At the N12 level, the orthorhombic ZrAuGa (001) surface in Pnma (11.8 Å film) (remark: doubtful: it includes the strain energy of another functional's geometry) shows a surface energy σ of 2.12 J/m^2.
According to LDA, the A15 elemental chromium (001) surface (8.4 Å film) (remark: doubtful: it includes the strain energy of another functional's geometry) has a surface energy σ of 3.92 J/m^2. As measured, Cr (phase not stated) has a mean surface energy of 2.3 J/m² (at melting point).
According to EAM (force field), the tetragonal NiAu8 (001) surface in I4/mmm (4.0 Å film) has a surface energy σ of 1.08 J/m^2.
At the r2SCAN+rVV10 level, the (100) surface of ZrMo4 in I4/m (7.2 Å film) shows a surface energy σ of 2.95 J/m^2.
According to BEEF-vdW, the rhombohedral TiZn6 (0001) surface in R-3m (20.7 Å film) (remark: doubtful: it includes the strain energy of another functional's geometry) has a surface energy σ of 1.07 J/m^2.
At the MS-B86bl level, the rhombohedral Sc4Pd2Al (0001) surface in R-3m (14.7 Å film) shows a surface energy σ of 0.93 J/m^2.
At the rigid-ion Morse (force field) level, the (110) surface of ZrSnO4 in C2/c (9.2 Å film) shows a surface energy σ of 2.06 J/m^2.
At the PBEsol level, the (110) surface of Fr5Br2I3 in C2/m (10.1 Å film) shows a surface energy σ of 0.18 J/m^2.
According to PBEsol, the orthorhombic ScPt2Si (110) surface in Cmcm (6.9 Å film) has a surface energy σ of 2.18 J/m^2.
At the PBEsol level, the orthorhombic Mn6Co5Ni (001) surface in Immm (12.0 Å film) shows a surface energy σ of 2.76 J/m^2.
According to HSE06, the hexagonal Pd2Sn (10-10) surface in P-62m (6.4 Å film) (remark: doubtful: it includes the strain energy of another functional's geometry) has a surface energy σ of 1.29 J/m^2.
According to HSE06, the tetragonal Ag4Cu (100) surface in I4/m (9.5 Å film) (remark: doubtful: it includes the strain energy of another functional's geometry) has a surface energy σ of 0.99 J/m^2.
At the r2SCAN+SOC level, the monoclinic LaAu6 (100) surface in C2/c (7.7 Å film) (remark: doubtful: it includes the strain energy of another functional's geometry) shows a surface energy σ of 0.99 J/m^2.
At the AM05 level, the hexagonal Mg3CuAl3Ge2 (10-10) surface in P-62m (17.4 Å film) (remark: doubtful: it includes the strain energy of another functional's geometry) shows a surface energy σ of 0.91 J/m^2.
At the r2SCAN level, the monoclinic Co2Hf3Ge4 (010) surface in C2/m (4.0 Å film) shows a surface energy σ of 1.58 J/m^2.
According to MACE-MPA-0 (machine-learned potential), the tetragonal PdAuSn (110) surface in I4mm (7.5 Å film) has a surface energy σ of 0.46 J/m^2.
At the MACE-MPA-0 (machine-learned potential) level, the monoclinic NiCu2Sn4 (010) surface in C2/m (10.3 Å film) shows a surface energy σ of 0.71 J/m^2.
According to r2SCAN, the (100) surface of Ti4TaN4 in I4/m (6.6 Å film) has a surface energy σ of 2.46 J/m^2.
According to PBEsol, the hexagonal caesium graphite (10-10) surface in P6/mmm (12.9 Å film) has a surface energy σ of 2.59 J/m^2.
According to LDA, the cubic AuZn (001) surface in P213 (10.0 Å film) (remark: doubtful: it includes the strain energy of another functional's geometry) has a surface energy σ of 1.11 J/m^2.
At the PBEsol level, the (10-10) surface of Sc3PdAl3Si2 in P-62m (17.1 Å film) shows a surface energy σ of 1.54 J/m^2.
According to mBEEF, the tetragonal VRuNiGa (100) surface in I-4m2 (7.6 Å film) (remark: doubtful: it includes the strain energy of another functional's geometry) has a surface energy σ of 2.54 J/m^2.
At the r2SCAN level, the rhombohedral HNiOCl (010) surface in R3m (6.5 Å film) shows a surface energy σ of 0.46 J/m^2.
At the HISS level, the trigonal La2Fe3 (10-10) surface in P-3m1 (10.5 Å film) (remark: doubtful: it includes the strain energy of another functional's geometry) shows a surface energy σ of 0.97 J/m^2.